PET-OMat-S (machine-learned potential) run on La2S2Te (No. 164) finished: enthalpy of formation = -2.1 eV/atom